Simulation summary

At the GGA-PBEsol level, the cobalt ruthenium platinum carbide Co₆RuPtC₂ [No. 123] shows a cell volume per atom of 10.4 Å³ per atom.